Simulation summary

- Nb5Rh3O in P63/mcm, #193: r²SCAN enthalpy of formation -0.8 eV atom⁻¹
- thiospinel NiCo2S4: r²SCAN computed VBM–CBM gap 0.0 eV; vs expt.: band gap = 0 eV (spinel, metallic, no gap)
- CaMn2As2 in P-3m1, #164: r2SCAN+rVV10 ρ 4.69 g/cm3, formation energy ΔE_cp relative to the most competing phases -162 meV atom⁻¹, cohesion energy 3.96 eV atom⁻¹
- OsTcP3O12 in R-3, #148: a learned potential, on a structure that the potential relaxed and DFT didn't volume after relaxation with a machine-learning interatomic potential instead of DFT 12.86 Å3/atom, MLFF formation energy E_form of the MLFF-optimised structure without DFT re-optimisation -1.943 eV atom⁻¹, ΔE_MLIP vs. competing phases (MLIP-relaxed, not DFT-relaxed) 14 meV atom⁻¹
- AcCuO3 in Pm-3m: r²SCAN computed VBM–CBM gap 0.0 eV
- NaScHfO4 in Cmc21, #36: r²SCAN ρ 6.09 g/cm3, formation energy ΔE_cp relative to the most competing phases 77 meV atom⁻¹, cohesion energy 6.60 eV atom⁻¹
- Sc2Si2B in Cmmm: r²SCAN net magnetic moment μ 0.0 μ_B/atom
- Tl2CuCoFeS4 in P4222, #93: a study of an altermagnet's splitting in HSE06 (with r2SCAN+rVV10's k-mesh correction) (remark: from a coarse k-mesh) HSE06 mean altermagnetic band splitting 0.067 eV
- Na2TcO4 in Fd-3m, #227: r²SCAN maximum on-site magnetic moment 0.47 μB, saturation magnetisation μ_0M_s 0.13 T, magnitude of the spin polarization at the Fermi level 100 %, energy of the lowest non-ferromagnetic order relative to the ferromagnetic state 21 meV per magnetic atom
- BaZrTe3 in Cmcm, #63: r2SCAN+rVV10 formation energy ΔE_cp relative to the most competing phases 27 meV atom⁻¹, DOS(E_F) 0.023 per eV per atom
- BaCa(CO3)2 in R-3m, #166: HSE enthalpy of formation -2.3 eV atom⁻¹
- LuAuGe in P63mc, #186: r²SCAN enthalpy of formation -0.8 eV atom⁻¹
- Y7As3 in P63mc, #186: GGA-PBE ρ 5.27 g/cm3, formation energy ΔE_cp relative to the most competing phases 40 meV atom⁻¹, cohesion energy 4.72 eV atom⁻¹, DOS(E_F) 0.93 per eV per atom
- Ra2BaPoO6 in Fm-3m, #225: GGA-PBEsol cell volume per atom 18 Å3/atom
- Ca2BiF7 in I4/mmm, #139: HSE computed minimum direct band gap 6.40 eV, ρ 5.49 g/cm3, formation energy ΔE_cp relative to the most competing phases 103 meV atom⁻¹
- La2Ni9Zn8 in R-3m, #166: r²SCAN cell volume per atom 14 Å3/atom
- UCo2BeSi in P4/nmm, #129, ISPIN = 1: r²SCAN cell volume per atom 13 Å3/atom
- Ca3CrN4 in Pmn21, #31: GGA-PBE enthalpy of formation -0.9 eV atom⁻¹
- MgZnSeS in P3m1, #156: HSE computed VBM–CBM gap 3.1 eV
- Y2(OH)3F3 in P-6, #174: r2SCAN+rVV10 net magnetic moment μ 0.0 μ_B/atom
- Sm3ReC in Pmmm: r²SCAN (remark: 4f moments left out) net magnetic moment μ 0.0 μ_B/atom
- CsSb3F10 in C2/m: r2SCAN+rVV10 cell volume per atom 19 Å3/atom
- MnSbO4 in I41md, #109: r2SCAN+rVV10 energy of the lowest non-ferromagnetic order relative to the ferromagnetic state 24.5 meV per magnetic atom
- LaSn in Pm-3m, #221: GGA-PBE enthalpy of formation -0.6 eV atom⁻¹
- LiLuTe2 in R-3m, #166: mBJ computed TB-mBJ bandgap 1.61 eV
- LuZnAl in R-3m, #166: r²SCAN net magnetic moment μ 0.0 μ_B/atom
- Hf6RuSb2 in P-62m, #189: r²SCAN cell volume per atom 21 Å3/atom
- BeP2O6 in I-42d, #122: HSE computed VBM–CBM gap 8.3 eV
- NdHg5As2 in P4/nmm, #129, ISPIN = 1: r²SCAN cell volume per atom 25 Å3/atom
- LaMgCu2 in Fm-3m, #225: r²SCAN computed VBM–CBM gap 0.0 eV
- Ni2MnS3 in P63/mmc, #194: r2SCAN+rVV10 cell volume per atom 15 Å3/atom
- GdAlB4 in Cmmm: r²SCAN net magnetic moment μ 0.0 μ_B/atom